Computed values

Q: What does DFT (r2SCAN) give for LaRu3Ga2 (P6/mmm)?
A: The ρ is 9.11 g/cc, the atomization energy per atom is 5.12 eV atom⁻¹ and the DOS at the Fermi level is 0.70 per eV per atom.

Q: What does r2SCAN+rVV10 give for ordered Cs$_{0.5}$Rb$_{1.5}$Br$_3$ (I4mm)?
A: The ρ is 3.45 g/cc, the energy above the convex hull of competing phases is 36 meV per atom and the atomization energy per atom is 2.81 eV atom⁻¹.

Task: estimate the DFT (r2SCAN) result for Co2 Mn1 (I4/mmm).
Answer: ρ 8.13 g/cc, energy above the convex hull of competing phases -51 meV per atom, atomization energy per atom 4.37 eV atom⁻¹ and DOS at the Fermi level 0.34 per eV per atom

Task: estimate the DFT (r2SCAN) result for Gd1 Li1 Pb2 S4 (I4/mmm).
Answer: ρ 6.01 g/cc, energy above the convex hull of competing phases 51 meV per atom and atomization energy per atom 4.20 eV atom⁻¹

Task: estimate the r2SCAN+rVV10 result for palladium(III) chloride (R$\bar{3}$).
Answer: ρ 3.95 g/cc, energy above the convex hull of competing phases 13 meV per atom and atomization energy per atom 2.74 eV atom⁻¹

Q: What does DFT (r2SCAN) give for argentic oxide (P2$_1$/c)?
A: The ρ is 7.59 g/cc and the energy above the convex hull of competing phases is -30 meV per atom.
Measurements on AgO (P21/c) find a density of 7.483 g/cm³ (298 K).

Task: estimate the DFT (r2SCAN) result for Ga3 La1 Mn1 (P4/nmm).
Answer: ρ 6.61 g/cc, energy above the convex hull of competing phases 40 meV per atom, atomization energy per atom 3.68 eV atom⁻¹ and DOS at the Fermi level 0.24 per eV per atom

Task: estimate the r2SCAN+rVV10 result for indium(I) fluoride (P4/nmm).
Answer: ρ 6.03 g/cc, atomization energy per atom 3.64 eV atom⁻¹ and DOS at the Fermi level 0.076 per eV per atom

Q: What does DFT (r2SCAN) give for Hg1 Pd3 Sn8 (Pm$\bar{3}$m)?
A: The ρ is 8.40 g/cc, the atomization energy per atom is 3.41 eV atom⁻¹ and the DOS at the Fermi level is 0.401 per eV per atom.

Task: estimate the DFT (PBE) result for Mg3 Tm1 (C2/m).
Answer: ρ 4.06 g/cc and DOS at the Fermi level 0.67 per eV per atom

Q: What does r2SCAN+rVV10 give for Rb3 S4 Te2 Y3 (P$\bar{3}$m1)?
A: The ρ is 4.19 g/cc, the energy above the convex hull of competing phases is 36 meV per atom and the atomization energy per atom is 4.71 eV atom⁻¹.

Q: What does DFT (r2SCAN) give for famatinite Cu$_3$SbS$_4$ (I$\bar{4}$2m)?
A: The ρ is 4.72 g/cc, the energy above the convex hull of competing phases is 15 meV per atom and the atomization energy per atom is 3.57 eV atom⁻¹.
When it is measured, the density is 4.52 g/cm³ (famatinite).